CoIrCl$_6$ (space group #1) | r²SCAN+U+rVV10 | net magnetic moment 0.25 μB per atom
Sr7CaMnTi7O24 (space group R3m) | r²SCAN+U | net magnetic moment 0.00 μB per atom